{"compound": "SnCuAs2", "space_group": "I-42d", "method": "r²SCAN", "average DOS within approximately ±0.4 eV of the Fermi level [states/eV per atom]": 0.451, "frequency of the highest optical mode at Γ in the computed cell [cm⁻¹]": 234.2}
{"compound": "NiTaGe2", "space_group": "P4/mmm", "method": "PBEsol", "cell volume per atom [Å³ per atom]": 14.4}